Computed values

1. 2H-WS₂ (space group P6₃/mmc), carbon on the sulfur site paired with carbon on the sulfur site, 2H polytype, at the measured lattice, charge -1, D3h symmetry, local vibrational mode: the highest of 5, shared by the defect's C and C, 2-fold degenerate: r²SCAN harmonic isotopic shift Δν of the doubly labelled ¹³C₂ defect relative to the ¹²C₂ defect -26.9 1/cm
2. GaP, magnesium on the gallium site paired with oxygen on the phosphorus site, charge -1, spin 1/2, about Cs symmetry, nucleus: Ga with 3 P at 2.36 to 2.38 Å, with the most spin: HSE06 net unpaired spin inside the atomic Voronoi polyhedron 0.419 electrons, integrated s spin density inside the atomic PAW sphere 0.123 electrons, integrated p spin density inside the atomic PAW sphere 0.214 electrons, d contribution to the site's PAW-sphere spin magnetisation -0.002 electrons
3. HfCp(NMe2)3 adsorbed on bare GaAs(110), adsorbed as the whole molecule, 0.74 per square nanometre: r²SCAN+rVV10 (remark: this method missed its lab check) adsorption energy (negative if bound) -1.41 eV
4. Al,H-codoped polar orthorhombic Hf₀.₅Zr₀.₅O₂ (Pca2₁) with Al on 3.12% of cation sites and H on 1.56% of anion sites, fully relaxed, single Zr₁₆Hf₁₅AlO₆₃H SQS: HSE06 on r²SCAN+rVV10 geometries (remark: not checked against measurements) calculated energy gap (counting any defect levels) 5.61 eV
5. free-standing ZrO₂ slab (parent phase: polar orthorhombic Pca21, orientation: (100), cation layers: 6), polar along c, each face carrying 2 NH in place of 2 O per 26 Å²: PBEsol on r²SCAN+rVV10 geometries (remark: not checked against measurements; the bare film is only metastable) reaction energy relative to the bare film per O replaced by NH, with NH₃ consumed and H₂O released (negative if favorable) 0.990 eV
6. gaseous TiHF3, name: trifluorohydridotitanium: G0W0@ωB97X-D3(BJ)//ωB97X-D3(BJ) (remark: not checked against measurements) binding energy of occupied level 1, counted from the highest, with levels of like energy grouped 12.5 eV, binding energy of occupied level 2, counted from the highest, with levels of like energy grouped 15.6 eV, binding energy of occupied level 3, counted from the highest, with levels of like energy grouped 15.9 eV, binding energy of occupied level 4, counted from the highest, with levels of like energy grouped 16.3 eV, binding energy of occupied level 5, counted from the highest, with levels of like energy grouped 16.8 eV, binding energy of occupied level 6, counted from the highest, with levels of like energy grouped 36.7 eV
7. am-HfO₂ with a surface OH concentration of 6.7 per nm², C atom (bonded to 3 H and Al) of intact adsorbed AlMeCl2, surface concentration Γ = 0.84 nm⁻²: HSE06 ΔSCF on r²SCAN+rVV10 geometries (remark: its lab check passed, but had no case like this; one small patch, and a learned potential made the glass; partly dissociated, with a bond stretched by over 18%) C 1s core-level binding energy (CLBE, from the surface's pre-adsorption vacuum level, aligned to one measured peak) 287.59 eV
8. InP, nitrogen on the phosphorus site paired with a missing indium atom, charge -2, spin 1/2, about Cs symmetry, nucleus: In with 4 P at 2.53 to 2.60 Å, 6.37 Å from the atom with the most spin, mean of 2 alike: HSE06 (remark: the isotropic part lacks core polarization) isotropic part of the ¹¹⁵In hyperfine interaction 36.7 MHz, axial hyperfine parameter b for indium-115 (with A∥ = a + 2b) 3.52 MHz
9. amorphous Ga-Zn oxide (Ga:Zn = 1:5), O atom (bonded to 4 Zn; 3.65 Å from the defect) at interstitial H (charge +1; as a hydroxyl; nearest metals Ga at 2.4 Å, Zn at 2.4 Å, Zn at 2.5 Å, Ga at 2.6 Å and Zn at 2.7 Å): r²SCAN (remark: such values missed their lab check; a learned potential made the glass) C_Q(¹⁷O) -1.39 MHz, EFG asymmetry parameter η 0.53
10. Si(100)-(2×1), with one F on each dimer atom, O atom (in C5H2F6O2; bonded to H and C; donating an H bond to O) of reacted hexafluoroacetylacetone (enol) (inserted into a surface Si-Si bond), coverage 0.85 per nm²: PBEsol ΔSCF on r²SCAN+rVV10 geometries (remark: not checked against measurements; other products may be lower) O 1s core-level shift (CLS) vs. O bonded to H and C in gas-phase Hhfac -1.18 eV
11. Mo (space group Im3̄m), ordered alloy with Nb substituting for 1 of 16 Mo atoms, charge-neutral Mo₁₅Nb cell with Pm-3m symmetry, uniaxial tensile loading along [100], all other stress components relaxed to zero: r²SCAN true stress σ at a tensile strain of 15% 30.4 GPa, true stress σ at a tensile strain of 17.5% 28.8 GPa
12. Hf₀.₇₅Zr₀.₂₅O₂ with the monoclinic P21/c structure, Mg acceptors on 3.12% of the cation sublattice, O-site vacancies (1.56%) providing charge compensation, fully relaxed, single Hf₂₃Zr₈MgO₆₃ SQS: r²SCAN (remark: not checked against measurements) shortest pseudocubic lattice parameter 5.129 angstrom, median of the three pseudocubic lattice parameters 5.179 angstrom, longest edge of the pseudocubic cell 5.304 angstrom
13. zinc-blende ZnS (space group F-43m), Cl on S's site next to a vacancy of S, in its lowest form at each charge: HSE06 (remark: the pair may not be bound; not checked against measurements) Fermi level above EV at which the stable charge state changes between +3 and +1, for a hydrostatic volume change of -1.5% 1.132 eV, charge transition level ε(+3/+1) relative to the VBM at -2% biaxial strain in the (001) plane, most favorable defect orientation 1.052 eV, charge transition level ε(+3/+1) relative to the VBM at +2% biaxial strain in the (001) plane, most favorable defect orientation 1.321 eV, (+3/+1) charge transition level above the VBM at -1% strain under uniaxial stress along [110], most favorable defect orientation 1.179 eV, (+3/+1) charge transition level above the VBM at +1% strain under uniaxial stress along [110], most favorable defect orientation 1.282 eV
14. pristine (110) surface of rutile GeO₂, ordered monolayer of the amine C8H19N (R-NH2 → RNH2*, R = octyl), surface density 4.2 molecules per nm², 3 in each cell: r²SCAN+rVV10 on rev-vdW-DF2 geometries (remark: not checked against measurements; sensitive to the slab's thickness; not every molecule is bonded to the surface) energy of reaction per attached molecule starting from the unfunctionalised substrate and the gas (negative if downhill) -2.08 eV
15. rutile SnO2 (space group P42/mnm), In on Sn's site next to In on Sn's site, charge 0, spin 1, about Cs symmetry, nucleus: Sn with 6 O at 2.01 to 2.16 Å, 5.13 Å from the atom with the most spin: r²SCAN on HSE06 geometries (remark: the isotropic part lacks core polarization) Fermi contact term of the ¹¹⁹Sn hyperfine interaction 68.0 MHz, ¹¹⁹Sn dipolar hyperfine coupling T (A∥ = a_iso + 2T) 2.76 MHz
16. amorphous ternary oxide containing indium and zinc in a mole ratio of 2 to 1, Zn atom (bonded to 4 O; 2.97 Å from the defect) at interstitial H (charge -1; as H on metal; nearest metals In at 1.8 Å, In at 2.1 Å, In at 2.4 Å, Zn at 3.0 Å and Zn at 3.1 Å): LAK on r²SCAN geometries (remark: such values missed their lab check; a learned potential made the glass; usually not the lowest form at this charge) C_Q(⁶⁷Zn) 28.0 MHz
17. bare rutile-phase TiO₂(110) slab, top Ti atom (originally bonded to 5 O) carrying 3 OiPr (the surface has 3 H on its O atoms), surface area of 1.15 nm² per cell: r²SCAN+rVV10 (remark: a state may be metastable; sensitive to the slab's thickness) Bader charge q of the titanium atom 2.31 e, total Bader charge on the ligands -1.55 e, displacement of the Ti atom away from the surface 2.33 angstrom, minimum Ti-surface bond length 2.01 angstrom, number of remaining Ti–surface bonds 3
18. vacancy on the Ga site near the interface of Si₃N₄ on both polar surfaces of Al₀.₂₅Ga₀.₇₅N, interface 1, metal-polar (0001) surface of Al₀.₂₅Ga₀.₇₅N adjoining Si₃N₄: site 5.8 Å within Al₀.₂₅Ga₀.₇₅N, bonded to 4 N: r²SCAN (remark: one site in one model; a metastable level in HSE06; the defect moves or rebonds away from this site; the same calculation in HSE06 missed its lab check) defect transition level (+3/+2) above EV of Al₀.₂₅Ga₀.₇₅N 0.52 eV, defect transition level (+2/+1) above EV of Al₀.₂₅Ga₀.₇₅N 0.37 eV, defect transition level (+1/0) above EV of Al₀.₂₅Ga₀.₇₅N 0.01 eV
19. perovskite BaTiO3 with 4 Sr for Ba and 4 Zr for Ti in 8 formula units, one quasi-random cell, stress-free: PBEsol (remark: not checked against measurements) formation energy relative to 0.5 perovskite BaTiO₃ + 0.5 perovskite SrZrO₃ 57.4 meV per formula unit
20. gaseous BBrI2: ωB97X-D3(BJ) permanent dipole moment 0.14 D
21. clean Pt(111), O atom (bonded to Ru, and to Pt of the surface; one of 3 alike) of intact adsorbed RuO4, surface concentration Γ = 0.94 nm⁻²: r²SCAN ΔSCF on r²SCAN+rVV10 geometries (remark: not checked against measurements) O 1s binding energy shift relative to O bonded to Ru in gas-phase RuO₄ (work function of the adsorbate-free surface added) -3.87 eV, O 1s BE shift, initial-state part (adsorbate-free surface WF added, reference: O bonded to Ru in gas-phase RuO₄) -0.35 eV, electronic relaxation part of the work-function-corrected oxygen 1s XPS shift vs. O attached to Ru in RuO₄ vapour (Φ of the adsorbate-free surface added) -3.52 eV
22. alpha-Al₂O₃ (space group R3̄c), gallium on the aluminum site paired with zirconium on the aluminum site, charge 0, spin 1/2, about C1 symmetry, nucleus: O with 2 Al at 1.82 to 1.86 Å, 1 Ga at 2.07 Å and 1 Zr at 2.19 Å, 2.19 Å from the atom with the most spin: DD-PBE0 on HSE06 geometries (remark: this charge is never the stable one) isotropic hyperfine interaction with the oxygen-17 nucleus -7.33 MHz, ¹⁷O anisotropic HFCC A_aniso (A∥ = A_iso + 2A_aniso) -3.70 MHz, oxygen-17 quadrupole coupling constant (QCC) 2.92 MHz, net unpaired spin inside the atomic Voronoi polyhedron 0.041 electrons
23. amorphous Ga2O3, Ga atom (neighbours O at 1.90, 1.93 and 1.99 Å; H at 1.51 Å; nearest metal Ga at 2.94 Å; 1.51 Å from the defect) at an O vacancy holding one H (charge +1; as H on metal; the missing O was bonded to 3 Ga; nearest metals Ga at 1.6 Å, Ga at 2.8 Å, Ga at 3.0 Å, Ga at 3.1 Å and Ga at 3.3 Å): HSE06 on r²SCAN geometries (remark: such values missed their lab check; a learned potential made the glass; the sign means little, as η is near 1) ⁷¹Ga NMR quadrupolar coupling parameter C_Q 41.9 MHz, EFG asymmetry parameter η 0.94
24. amorphous phase of In-Ga-Zn-O with 5:1:6 cation stoichiometry, In atom (neighbours O at 2.03, 2.03 and 2.10 Å; H at 1.73 Å; nearest metal Zn at 3.25 Å; 1.73 Å from the defect) at an O vacancy holding one H (charge +1; as H on metal; the missing O was bonded to 2 In and 2 Zn; nearest metals Zn at 2.0 Å, In at 2.1 Å, In at 2.1 Å, Ga at 3.7 Å and Ga at 3.7 Å): r²SCAN (remark: such values missed their lab check, which had only other elements; a learned potential made the glass; includes a lasting rearrangement of the glass) indium-115 quadrupolar coupling C_Q -272 MHz, EFG asymmetry parameter η 0.79